| formula | symmetry | functional | heat of formation [eV atom⁻¹] |
|---|---|---|---|
| Pd3Pt7 | C2/m | r²SCAN | 0.0 |
| C2H12F6N2O6P2U2 | P-1, triclinic | r2SCAN+rVV10 | -1.8 |
| AcMgGeBr | R-3m | r2SCAN+rVV10 | -1.2 |
| K2Pu3O8(SeO3)2 | P-1 | r2SCAN+U | -2.2 |
| SrRu2GeP | I4mm, tetragonal | r²SCAN | -0.8 |
| MgCuAs2 | Fmmm, orthorhombic | r²SCAN | -0.2 |
| CaMgGa3 | Cmcm, orthorhombic | r²SCAN | -0.4 |
| Hf4MoAu3 | P4/mmm, tetragonal | r²SCAN | -0.4 |